Formula  Functional  Remark  Result
PbSe(100) deposited on Ca₄As₂O(001)  r2SCAN+rVV10  -  work of interfacial separation 1.12 J m⁻²; shortest interatomic distance across the interface 2.79 Å; interfacial dipole shift 1.45 eV
InP0.875Sb0.125/InP on InP(001)  HSE06 + SOC  -  conduction band offset (second layer relative to the first layer) 0.095 eV; valence band offset (first layer relative to the second layer) 0.364 eV; computed energy gap of the first layer 0.925 eV; computed energy gap of the second layer 1.384 eV
Sr₃Sn₂O₇(100) deposited on MgS(100)  r2SCAN+rVV10  -  work of interfacial separation 0.68 J m⁻²; shortest interatomic distance across the interface 1.98 Å; interfacial dipole shift -2.55 eV
YGe(111) deposited on Sb₂S₃(100)  r2SCAN+rVV10  this method failed a lab check: work of separation  work of interfacial separation 1.12 J m⁻²
R-3m Sr2NBr(0001) on Cmcm InVO4(010)  r2SCAN+rVV10  -  work of interfacial separation 1.05 J m⁻²; shortest interatomic distance across the interface 2.50 Å; interfacial dipole shift -0.78 eV
N-terminated Ta₂N(0001)/Zn(0001) interface  r2SCAN+rVV10  -  work of separation (WoS) 0.96 J m⁻²; metal–substrate work of adhesion W_a (not exceeding 2σ_metal) 0.96 J m⁻²; vertical distance across the interface 2.35 Å
I41/amd ScVO4(110) on I4/mmm Ca4Bi2O(001)  r2SCAN+rVV10  -  work of interfacial separation 0.82 J m⁻²; shortest interatomic distance across the interface 2.28 Å; interfacial dipole shift 1.60 eV
Ir(001) on BaWO4(001) (scheelite structure)  r2SCAN+rVV10 with HSE06 band edges  -  Schottky barrier Φ_n 2.31 eV